At the HSE06 on r2SCAN geometries level, an O atom (bonded to 1 In, 1 Ga and 1 Zn at 1.84 to 2.07 Å) (the lower in coupling of 2 such) in amorphous 1:4:1 indium-gallium-zinc oxide (quenched structure 1, no defects) (remark: such values missed their lab check; a learned potential made the glass) shows a quadrupole coupling C_Q of ¹⁷O of 3.29 MHz.
At the r2SCAN+rVV10 level, the etch step (*Si)2GeCl2 + Cl2(g) → (*Si)GeCl3 + *SiCl (Cl2 breaking the Ge-Si back bond; once the site has reacted with 1 Cl2) on Si0.5Ge0.5(100)-(2×1), with one Cl on each dimer atom (at a site where one Ge atom starts bonded to Cl at 2.14, Cl at 2.24, Si at 2.37, Si at 2.46 Å, 1.22 nm² cell) (remark: includes the strain of a crowded layer; one random arrangement of the alloy) shows a zero-point correction to the activation barrier (from the adsorbed state) of -0.01 eV, a zero-point correction to the transition-state energy (relative to the separated reactants) of 0.00 eV, a zero-point correction to the adsorption energy before reaction of 0.01 eV and a zero-point correction to the reaction energy (from the separated reactants to the product) of 0.04 eV.
At the transition-state theory on rev-vdW-DF2//r2SCAN+rVV10 level, the reaction O-H* + HfCp(NMe2)3 → O-Hf(C5H5)(NMe2)2* + HNMe2 (HfCp(NMe2)3 = (cyclopentadienyl)tris(dimethylamido)hafnium) on OH-terminated amorphous Ta2O5 (4.7 OH nm⁻²) (1.27 nm² periodic slab, gas held at 10 Pa) (remark: this method missed its lab check on sticking probabilities; an upper limit; no saddle was found; one patch of a glass that a learned potential made; the slab has a lower form) shows a log10 of the net rate per site in s⁻¹, ignoring competing reactions (150 °C) of 4.1, a log10 of the net rate per site in s⁻¹, ignoring competing reactions (250 °C) of 4.1, a log10 of the net rate per site in s⁻¹, ignoring competing reactions (350 °C) of 4.0 and a log10 of the net rate per site in s⁻¹, ignoring competing reactions (450 °C) of 4.0.
At the DFT-r2SCAN level, Tc on Ga's site in InGaZnO4 in P2/m (with its cations ordered, net spin 3 μB at charge +1 and 4 μB at charge 0) (remark: one charge would lose its carrier to a band; from an extrapolated curve; such values missed their lab check) shows a relaxation energy (charge 0, from the geometry of charge +1) of 1.03 eV and a Huang Rhys factor (charge 0, from the geometry of charge +1) of 31.
At the ωB97X-D3(BJ) level, gaseous GeH2(iPr) (name: dihydrido(isopropyl)germanium) shows a zero-point energy of 2.946 eV.
According to PBEsol on HSE06 geometries, a B monovacancy in zinc blende boron nitride (charge -2, spin 1/2, about C3v symmetry, nucleus: B with 4 N at 1.47 to 1.60 Å, 3.06 Å from the atom with the most spin, mean of 6 alike) (remark: not a gapped ground state in this method) has an isotropic ¹¹B hyperfine coupling a of -2.75 MHz, an axial ¹¹B hyperfine coupling b (A∥ = a + 2b) of 0.65 MHz, a quadrupole coupling eQVzz/h of ¹¹B of -1.24 MHz and a net spin on the atom (in its Voronoi cell) of 0.000 electrons.
According to r2SCAN with semicore states, a Zn atom (bonded to 4 O at 1.94 to 2.07 Å) in amorphous oxide of In and Zn in the atomic ratio 1:2 (quenched structure 2, no defects) (remark: such values missed their lab check; a learned potential made the glass) has a quadrupole coupling C_Q of ⁶⁷Zn of -20.6 MHz.
According to r2SCAN-D4/SMD//B3LYP-D4 with 12 explicit outer waters, the aqueous-phase conversion of [TaF5(OH)]⁻ to [TaOF5]²⁻ with release of H⁺ (remark: the same calculation in ωB97M-V/SMD missed its lab check; the method's mean absolute error on like measurements is 2.6 log units) has a pKa at 25 °C of 4.7.
At the r2SCAN on HSE06 geometries level, the vacancy in germanium-I (at the measured lattice, charge -3, spin 1/2, about C1 symmetry, nucleus: Ge with 3 Ge at 2.49 to 2.54 Å, 3.19 Å from the atom with the most spin) (remark: probably depends on the cell's size; sensitive to the k-mesh) shows a net spin on the atom (in its Voronoi cell) of 0.113 electrons.
According to DFT-HSE06, a vacancy of Ga in wurtzite GaN in P63mc (net spin 0 μB at charge +1 and 1 μB at charge 0, in a metastable form at charge 0) (remark: the spin is unsure; may be a broken-symmetry spin state; from an extrapolated curve; such barriers missed their lab check, and real ones can be far lower) has a classical capture barrier from the configuration-coordinate curves (hole capture at charge 0) of 0.01 eV.
According to r2SCAN + T-matrix and Boltzmann transport, a Li atom occupying a C lattice site in 4H-silicon carbide in P6_3mc (4H polytype, C k site, charge state +3, off-site Li resembling an interstitial-vacancy pair, free-carrier scattering neglected, defect concentration 1×10²⁰ cm⁻³, directionally averaged) (remark: this method missed its lab check on dopants that give free carriers) has a lattice thermal conductivity at 300 K (with only the defect's mass change) of 424 W/(m K).
At the rev-vdW-DF2 level, an ordered monolayer of the thiol C10H5F17S (R-SH → RS* + H*, R = 1H,1H,2H,2H-perfluorodecyl, H* on a surface anion) on bare monoclinic WO3(001) (1.84 molecules per nm², 1 per cell) (remark: this kind of calculation missed its lab check; such tilts were far too large; protons moved, so the layer isn't quite the equation's product) shows a tilt of the tails from the surface normal of 63 degrees.
According to r2SCAN+rVV10, Hf(NMe2)4 adsorbed on bare α-MoO3(010) (undissociated, 0.77 molecules/nm²) (remark: not checked against measurements; the gap nearly closes, so it's sensitive to the cell and method) has an adsorption energy (negative if bound) of -1.86 eV.
At the DFT-r2SCAN level, an H atom (of a hydroxyl; nearest O at 0.970 and 2.72 Å; its O has Ga at 1.89 Å (which has 4 O), Zn at 2.10 Å (4 O)) at interstitial H (charge +1; as a hydroxyl; nearest metals Ga at 2.3 Å, Zn at 2.4 Å, Ga at 3.3 Å, Zn at 3.3 Å and Zn at 3.4 Å) in amorphous 1:3:2 indium-gallium-zinc oxide (remark: such values missed their lab check, which had only other elements; a learned potential made the glass) shows a quadrupole coupling C_Q of ²H of 0.291 MHz and a field-gradient asymmetry η of 0.09.
At the LC-ωPBE-D3(BJ)/SMD//B3LYP-D4 level, the aqueous cleavage of the Si-O bond of SiF3-OSiH3 (a cluster model of SiO2) by HF (3 further explicit waters, etchant at 1 mol/L, associative path) (remark: this method missed its lab check) shows a Gibbs energy of the fourth transition state relative to the separated reactants (Si-O breaks and H transfer, 25 °C) of 27.6 kJ/mol and a Gibbs energy of the product complex relative to the separated reactants (25 °C) of -0.2 kJ/mol.
According to DFT-r2SCAN, an additional C atom in a-Ta36Si14N50 (in one cell, at the highest saddle of the easiest endless path, with nearby atoms N 1.42, Si 1.83, Ta 2.10, Ta 2.11, Ta 2.26 Å away, without zero-point energy) (remark: not checked against measurements; the glass itself settled at a site, which makes this unsure; for H in metallic glasses such barriers are mostly above the measured ones; a learned potential made the glass) has an activation energy of diffusion of 2.69 eV.